| Compound | Symmetry | System | Method | Surface energy [J/m²] |
|---|---|---|---|---|
| HfPtSi | Pnma | (010) surface, 7.7 Å film | PBEsol | 2.5 |
| ordered PdGe0.5Si0.5(100) | Pmn2_1 | 3.5 Å thick | PBEsol | 1.3 |
| pyrite-type palladium diselenide(001) | - | 9.4 Å thick | PBE | 0.2 |
| MoAl5(10-10) | P6_322 | 4.2 Å thick | PET-OMat-S (machine-learned potential) | 1.8 |